Simulation summary

formula; space group; theory; result
MgPtGe; F-43m, no. 216; r2SCAN meta-GGA; "imaginary part of the interband dielectric function averaged over 800–2500 nm 21.6; ⟨σ_abs⟩/V over the 700–1350 nm band for a small sphere in H₂O 2.4 μm² per μm³; ⟨σ_abs⟩/V over the 400–700 nm band for a small sphere in H₂O 41.5 μm² per μm³"
LaTcRuSi2; I-4m2, no. 119; r2SCAN meta-GGA; magnetic moment 0.0 μ_B/atom